- alpha-Al2O3 (R-3c), Ir on Al's site, charge -2, spin 1, about C3 symmetry, nucleus: Ir with 6 O at 2.13 to 2.32 Å, part of the defect and with the most spin: PBEsol on HSE06 geometries (remark: transition-metal guests' couplings missed their lab check; this charge is never the stable one; much of the isotropic part may be the PAW potential's error; the PAW potential made test molecules' isotropic parts too large; the orbital term is left out, and may be large; the isotropic part lacks core polarization) ¹⁹³Ir isotropic hyperfine coupling constant A_iso -82.0 MHz